Q: What does DFT-r2SCAN give for Ru2Si in Pnma, orthorhombic?
A: The unit-cell edge length a is 5.262 Å, the b lattice parameter is 4.004 Å and the c-axis length is 7.395 Å.

Task: estimate the vdW-DF2 result for the (001) MoSiTa surface in Pnma, orthorhombic (8.0 Å film).
Answer: E_surf 1.87 J m-2

Task: estimate the DFT-PBEsol result for stishovite (SiO2) in P42/mnm.
Answer: E_f -2.81 eV per atom
As measured, it has a formation enthalpy of -874.4 kJ/mol (stishovite, 298 K).

Task: estimate the DFT-HSE06 result for a neutral Eu interstitial in monazite-type europium phosphate (24-atom cell) (remark: doubtful: the run may have ended in a false, metastable or unconverged electronic or spin state).
Answer: near-Fermi-level density of states (DOS, window half-width ≈ 0.4 eV) 0.208 states/eV per atom and maximum local spin moment 6.571 μB

Task: estimate the DFT-HSE06 result for MnSb2 in Pa-3.
Answer: magnetic moment 1.02 μB/atom

Q: What does HSE06+D3(BJ) give for a neutral W vacancy (site 1 of 2) in NbW2MoSe8 in Cm (24-atom cell, from the pure elements) (remark: doubtful: it includes the strain energy of another functional's geometry)?
A: The E_f is 3.97 eV.

Task: estimate the DFT-HSE06 result for the (100) surface of TiAl3N4 in I4/mmm (6.2 Å film) (remark: doubtful: it includes the strain energy of another functional's geometry).
Answer: E_surf 1.49 J m-2

Q: What does DFT-r2SCAN give for a neutral Al interstitial in Al2COSc6 in Fm-3m, cubic (30-atom cell, from the pure elements)?
A: The E_f is 3.71 eV.